[DFT-r2SCAN] InN (space group P63mc), threading edge (a-type) dislocation, Burgers vector 1/3⟨11-20⟩, line along [0001], glide plane (1-100), core structure: 4 ring, dipole array with cores 20 Å apart (remark: not checked against measurements): prelogarithmic elastic factor = 0.529 eV/Å, excess volume per unit length = -0.8 Å³/Å